Simulation summary

InNa7Cl8 in P4/mmm / HSE06 / calculated VBM–CBM gap 3.16 eV
CuBC4N4 in P-43m / HSE06 / calculated VBM–CBM gap 4.84 eV
HfNiF7 in P2/c / HSE06 / calculated VBM–CBM gap 3.23 eV
Sr5PtSe4 in R-3m / HSE06 / calculated VBM–CBM gap 2.21 eV
Ti8P9 in C2/m / r2SCAN / calculated VBM–CBM gap 0.00 eV
W2ScRbO8 in P2/c / HSE06 / calculated VBM–CBM gap 4.72 eV
TcAg12As3Se16 in Cm / HSE06 / calculated VBM–CBM gap 0.88 eV
Al2BiSb in I-42d / DD-RSH-CAM with spin-orbit coupling / calculated VBM–CBM gap 0.94 eV
RbNaCa2Re2O10 in P4/nmm / r2SCAN / calculated VBM–CBM gap 2.23 eV
TlSc3S5 in Pnma / HSE06 / calculated VBM–CBM gap 2.19 eV
ordered Na0.5Li1.5Si2O5 in C2/m / HSE06 / calculated VBM–CBM gap 6.10 eV
Mn7As8 in Fm-3m / r2SCAN / calculated VBM–CBM gap 0.00 eV
InO2H2F in P21 / HSE06+D3 / calculated VBM–CBM gap 4.46 eV
Zn3Sb2As2O6F6 in Fmm2 / r²SCAN+rVV10 / calculated VBM–CBM gap 3.44 eV
Be3CdHgSe5 in C2221 / DD-r²SCANH with spin-orbit coupling / calculated VBM–CBM gap 2.77 eV
Sr2Ca7O18H16 in C2/m / HSE06 / calculated VBM–CBM gap 4.90 eV